DFT results

DFT (r2SCAN) gives Ge2 Ni2 Pd1 Ti1 (space group P4mm) an a of 3.662 Å and a c of 6.211 Å.
DFT (PBEsol) predicts that the (100) surface of Cu8P (space group I4/mmm) (11.3 Å film) has a surface formation energy of 1.71 J/m2.
rVV10 predicts that substitutional chlorine on the selenium site (site 1 of 9) in Hf5 Se9 Te1 (space group P3m1) (substitution level 1/27) has an average DOS within approximately ±0.4 eV of the Fermi level of 0.249 states/eV per atom.
hybrid DFT (HSE06) predicts that HfAgZn (space group P4/nmm) (remark: doubtful: it includes the strain energy of another functional's geometry) has a formation energy of -0.10 eV per atom.